DFT results

compound & space group & system & theory & remark & result \\
\hline
CaZrIr2Al & I-4m2 & (100) surface, 8.4 Å film & DFT-LDA & doubtful: it includes the strain energy of another functional's geometry & surface energy σ 1.77 J/m² \\
trigonal Ge$_{3}$Si$_{2}$C & P3m1, #156 & neutral silicon antisite on the germanium site (SiGe) (next to 1 C), 54 atoms per supercell & GFN1-xTB (tight binding) & - & N(E) within ~0.4 eV of E$_{F}$ 0.136 states/eV per atom \\
triclinic CuCd$_{2}$P$_{2}$O$_{8}$ & P-1, #2 & (001) facet, 19.5 Å thick film & HSE06 hybrid DFT & - & theoretical band gap E$_{g}$ 3.93 eV \\
HgZnC4N4Se4 & P1 & neutral C vacancy, 28-atom cell, from the pure elements & DFT-LDA & doubtful: it includes the strain energy of another functional's geometry & E$_{f}$ 2.06 eV \\
cubic CuIrSc$_{2}$ & Fm-3m, #225 & neutral scandium vacancy (VSc), 32 atoms per supercell & HISS & - & N(E) within ~0.4 eV of E$_{F}$ 0.445 states/eV per atom \\
monoclinic ordered LiSn$_{0.5}$Ge$_{0.5}$S$_{2}$ & Cm, #8 & - & HSE06 hybrid DFT & - & lattice parameter a 8.322 angstrom; length of lattice vector b 9.169 angstrom; lattice constant c 5.951 angstrom \\
trigonal Pd$_{3}$K$_{3}$Rb$_{3}$SiC$_{5}$ & P31m, #157 & near pair & LC-ωPBE & - & theoretical largest energy gap near the Fermi level 5.612 eV; theoretical electronic gap between occupied and empty levels 5.612 eV \\
orthorhombic CoAgF$_{4}$ & Cmmm, #65 & cobalt-site iridium (IrCo), 1 of 4 replaced & DFT (PBEsol) & not the ground state & total spin magnetic moment of the cell 12 μ_B; largest on-site spin moment 2.889 μ_B \\
monoclinic ordered NbAs$_{0.25}$P$_{0.75}$ & Cm, #8 & - & OFR2 & - & N(E) within ~0.4 eV of E$_{F}$ 0.281 states/eV per atom \\
monoclinic In$_{2}$Ba$_{3}$Ge$_{4}$ & C2/m, #12 & - & DFT-LDA & - & theoretical band gap E$_{g}$ 0.00 eV \\
tetragonal CZTSe & I-42m, #121 & copper-site aluminum (AlCu), 1 of 8 replaced & optPBE-vdW & doubtful: it includes the strain energy of another functional's geometry & substitution energy -0.71 eV \\
rhombohedral potassium niobate & - & - & DFT (PBEsol) & - & average electron effective mass 0.67 m_e \\
Ta2VO6 & P42/mnm & P substituting for O (site 2 of 2), 1 in 24 & HSE06 hybrid DFT & not the ground state & substitution energy 6.96 eV \\
monoclinic InSbTe$_{3}$ & P2/m, #10 & 2D slab, thickness of 2 layers & rev-vdW-DF2 & - & E$_{vac}$ − E$_{F}$ 5.28 eV \\
Cu2GaAlS4 & I-42m & Cl substituting for S, 1 in 16 & r²SCAN+D4 & doubtful & total spin magnetic moment of the cell 0.111 μ_B; largest on-site spin moment 0.031 μ_B \\
tetragonal RuCaBa$_{2}$O$_{6}$ & I4/m, #87 & neutral calcium antisite on the barium site (CaBa), 30-atom simulation cell, with respect to the elemental phases & MS1 & not the ground state; doubtful: it includes the strain energy of another functional's geometry & E$_{f}$ 0.42 eV \\
rhombohedral AgGePS & R3m, #160 & - & DFT (PBEsol) & - & mean atomic volume 21.1 Å³ per atom \\
monoclinic MnCa$_{5}$Se$_{6}$ & C2/m, #12 & selenium-site antimony (SbSe) (site 2 of 2), 1 of 18 replaced & r2SCAN meta-GGA & - & total spin magnetic moment of the cell 14 μ_B; largest on-site spin moment 4.641 μ_B \\
Na5Cl4Br & C2/m & - & DFT (PBEsol) & - & G$_{Hill}$ 14.49 GPa; polycrystalline Young's modulus (Hill) 36.37 GPa; isotropic Poisson ratio (VRH) 0.255; longitudinal sound speed in the polycrystalline material 4.237 km s⁻¹; v$_{t}$ (polycrystal) 2.430 km s⁻¹ \\
rhombohedral CBiO$_{3}$ & R-3m, #166 & - & HSE06+D3 & - & mean atomic volume 13.8 Å³ per atom \\
Pt3Cu4 & I4/mmm & (100) surface, 6.8 Å film & BEEF-vdW & - & theoretical band gap E$_{g}$ 0.00 eV \\
KZrF5 & Immm & (100) surface, 10.4 Å film & r2SCAN meta-GGA & - & IP 8.35 eV \\
monoclinic Rb$_{2}$Se$_{5}$ & C2/m, #12 & neutral selenium vacancy (VSe) (4-fold site), 28-atom simulation cell, Se-rich chemical potentials & DFT (PBEsol) & - & E$_{f}$ 1.13 eV \\
tetragonal La$_{2}$AsSe & I4$_{1}$/amd, #141 & (001) facet, 12.1 Å thick film & rev-vdW-DF2 & doubtful: it includes the strain energy of another functional's geometry & surface energy σ 0.74 J/m² \\
tetragonal HfGeS & P4/nmm, #129 & germanium-site gallium (GaGe), 1 of 8 replaced & HSE06 hybrid DFT & - & theoretical electronic gap between occupied and empty levels 0.000 eV \\
2H-tin disulfide & P-3m1, #164 & sulfur-site tellurium (TeS), 1 of 18 replaced & vdW-DF3-opt1 & doubtful: it includes the strain energy of another functional's geometry & substitution energy 0.89 eV \\
trigonal Ag$_{2}$Au$_{7}$ & P-31m, #162 & (0001) facet, 14.2 Å thick film & r²SCAN+D4+SOC & doubtful & E$_{vac}$ − E$_{F}$ 5.10 eV \\
Co3RhAs4S4 & R3 & - & DFT (PBEsol) & - & ω$_{max}$(Γ) of the simulation cell 388.5 cm-1; median energy of optical excitations 2.737 eV; ΔH$_{mix}$ relative to RhAsS (P213) and CoAsS (P213) 11.98 meV per atom \\
tetragonal InCo$_{2}$U$_{2}$ & P4/mbm, #127 & - & r2SCAN meta-GGA & - & N(E) within ~0.2 eV of E$_{F}$ 1.351 states/eV per atom \\
orthorhombic GaTlO$_{2}$ & Ima2, #46 & - & r2SCAN meta-GGA & - & ΔH$_{f}$ -1.57 eV/atom \\
tetragonal Pt$_{2}$PuSi$_{2}$ & P4/nmm, #129 & - & DFT (PBEsol) & not the ground state & net magnetization 1.06 μ_B/atom \\
monoclinic TiHf$_{2}$GeO$_{8}$ & P2/m, #10 & neutral oxygen vacancy (VO) (next to 2 Hf and 1 Ti), 24 atoms per supercell & HSE06 hybrid DFT & - & theoretical largest energy gap near the Fermi level 2.524 eV; theoretical electronic gap between occupied and empty levels 1.168 eV \\